{"formula": "rock salt tantalum carbide", "case": "nitrogen in an interstitial position, in the lowest-energy configuration along its migration path", "xc": "DFT (PBEsol)", "remark": "not checked against measurements", "lowest principal value of the elastic dipole (positive if it expands the crystal) [eV]": 20.4, "middle principal value of the elastic dipole (positive if it expands the crystal) [eV]": 20.4, "highest principal value of the elastic dipole (positive if it expands the crystal) [eV]": 24.9}
{"formula": "fluorinated monoclinic ZrO2(-111), with 18.0 F per nm²", "case": "reaction Zr* + 4 F* + 3 HCl(g) → Zr vacancy + ZrFCl3(g) + 3 HF(g) at a top Zr atom (originally bonded to 6 F; already out on the surface, 6.4 Å from its lattice site), in a rebuilt form of the surface, 1.33 nm² cell", "xc": "RPBE//r²SCAN+rVV10", "remark": "r2SCAN+rVV10 missed its lab check on which materials etch; the surface has many rebuilt forms, and lower ones may exist; the surface is metastable, as it has a lower form", "overall reaction energy per atom removed [eV]": 1.62}
{"formula": "Al vacancy near the interface of SiO2 deposited on the polar faces of Al0.25Ga0.75N", "case": "site 5.8 Å inside Al0.25Ga0.75N from interface 1, where the metal face (0001) of Al0.25Ga0.75N meets SiO2, with 4 N nearest neighbours", "xc": "hybrid DFT (HSE06)", "remark": "one site in one model; a broken-symmetry spin state; this method missed its lab check", "effective correlation energy U (charge 0) [eV]": 0.63}
{"formula": "diamond cubic Si", "sg": "Fd-3m", "case": "S on Si's site next to interstitial F, charge 0, spin 1/2, about Cs symmetry, nucleus: Si with 4 Si at 2.36 to 2.37 Å, 5.88 Å from the atom with the most spin, mean of 2 alike", "xc": "r²SCAN on HSE06 geometries", "remark": "probably depends on the cell's size; sensitive to the k-mesh; the isotropic part lacks core polarization", "isotropic ²⁹Si hyperfine coupling a [MHz]": -20.8, "axial ²⁹Si hyperfine coupling b (A∥ = a + 2b) [MHz]": -0.36}
{"formula": "a-Ga-Zn-O (cation ratio Ga:Zn = 1:2)", "case": "Ga atom (bonded to 4 O; 3.82 Å from the defect) at an O vacancy (charge 0; the missing O was bonded to 1 Ga and 3 Zn; nearest metals Zn at 1.4 Å, Ga at 1.7 Å, Zn at 2.5 Å, Zn at 2.7 Å and Zn at 2.8 Å)", "xc": "DFT (r2SCAN)", "remark": "such values missed their lab check; a learned potential made the glass", "quadrupole coupling C_Q of ⁷¹Ga [MHz]": 20.0, "field-gradient asymmetry η": 0.72}
{"formula": "Si at the Σ9 (114)[1-10] symmetric tilt grain boundary in bcc W", "case": "substituting for W, 2.35 solute atoms per nm²", "xc": "DFT (r2SCAN)", "shortest Si-W distance [Å]": 2.54, "Bader charge of the Si solute [e]": -0.62, "expansion normal to the boundary, relative to the clean one [Å]": -0.16}
{"formula": "the first intermediate in the aqueous cleavage of the Si-P bond of SiF3-PH2 (a cluster model of phosphorus-doped silicon) by OH⁻", "case": "3 further explicit waters, etchant at 1 mol/L, associative path; at this point: adduct", "xc": "ωB97M-V/SMD//B3LYP-D4", "Si-P Wiberg bond order (bond to the leaving group)": 0.86, "intrinsic atomic orbital charge on the central Si [e]": 1.74, "intrinsic atomic orbital charge on the leaving P [e]": -0.25, "Si-O Wiberg bond order (new bond)": 0.70}
{"formula": "Ir(111) with no preadsorbed species", "case": "band of the rock of SiH2 bonded to three Ir (mixed with the symmetric Ir-Si stretch of SiH2 bonded to three Ir; one mode per cell) at the reacting site before the step SiH3* → SiH2* + H* (earlier: SiH4 dissociates at its bond to H), supercell cross-section 1.0 nm²", "xc": "r²SCAN+rVV10", "remark": "one H had left the Si atom beforehand, which the equation doesn't show", "share of the named motion in the band [%]": 43}
{"formula": "zinc-blende GaP", "sg": "F-43m", "case": "Tc on Ga's site, charge -1, spin 1/2, about C3v symmetry, nucleus: Tc with 4 P at 2.29 to 2.33 Å, part of the defect and with the most spin", "xc": "PBEsol on HSE06 geometries", "remark": "not checked against measurements", "quadrupole coupling eQVzz/h of ⁹⁹Tc [MHz]": 35.3}
{"formula": "hydroxylated β-Ga2O3(010) (5.8 terminal OH/nm², 5.8 bridging OH/nm²)", "case": "O atom (in C2H6GaO; bonded to H and Ga, and to Ga of the surface; accepting an H bond from O) of the adsorbed product of the step O-GaEt2* + H2O → O-GaEt(OH)* + C2H6 (earlier: GaEt3 binds at O-H and loses Et as C2H6), at a coverage of 0.73/nm²", "xc": "PBEsol ΔSCF on r²SCAN+rVV10 geometries", "remark": "not checked against measurements; the product may have lower forms", "core-level O 1s binding-energy shift (relative to O bonded to 2 H in gaseous H2O) [eV]": -2.69}
{"formula": "reaction N2H4* → 2 NH2* on Ru(0001) precovered with 1.3 dmpd per nm²", "case": "1.59 nm² cell, dmpd: 2,4-dimethylpentadienyl", "xc": "harmonic transition-state theory on RPBE//rev-vdW-DF2", "log10 of the forward rate constant in s⁻¹ (200 °C)": 11.2, "log10 of the forward rate constant in s⁻¹ (300 °C)": 11.5, "log10 of the forward rate constant in s⁻¹ (400 °C)": 11.8, "log10 of the backward rate constant in s⁻¹ (300 °C, per site at unit coverages)": -4.1}
{"formula": "single Si adatom on a WSe2 monolayer", "xc": "r²SCAN+rVV10", "remark": "this method missed its lab check on barriers; assumes that the spin changes freely along the path", "hopping diffusion barrier in the easiest direction [eV]": 0.379}